Computed values

We ran HISS on Ga on the Si site in 4H-silicon carbide (No. 186) (hexagonal Si site, spin moment 1 μB in charge state 0 and 0 μB in charge state -1) (remark: such values missed their lab check) and found that its emission width at 0 K (electron capture at charge 0) is 0.46 eV.
When S on Si's site next to Sn on Si's site in diamond cubic Si (Fd-3m) (net spin 0 μB at charge +2 and 1 μB at charge +1) is calculated with DD-r²SCAN (remark: such values missed their lab check), the emission width at 0 K (electron capture at charge +2) is 0.06 eV and the emission width at 0 K (hole capture at charge +1) is 0.07 eV.
When Mn on the Si site in β-silicon nitride (total spin moment of 2 μB in the +1 charge state and 3 μB in the 0 charge state) is calculated with HISS (remark: such values missed their lab check), the emission width at 0 K (electron capture at charge +1) is 0.67 eV.
We ran r²SCAN on an O self-interstitial in InGaZnO4 (IGZO) (No. 10) (ordered cations, spin moment of 1 μB in the -1 charge state and 0 μB in the -2 charge state) (remark: one charge is never the lowest (negative U); such values missed their lab check) and found that its emission width at 0 K (hole capture at charge -2) is 0.36 eV.